According to r2SCAN+rVV10, the manganese vanadium sulfide Mn2VS4 (space group Cm, No. 8) (remark: the magnetic order is undecided) has a largest site-resolved magnetic moment of 3.97 Bohr magnetons, a magnetisation μ_0M of 0.00 T and a magnitude of the spin polarisation of the Fermi-level density of states of 0.00 %.

According to DFT-r2SCAN, the barium silver carbide Ba2AgC (space group C2, No. 5) has a ΔE_f of -0.13 eV per atom.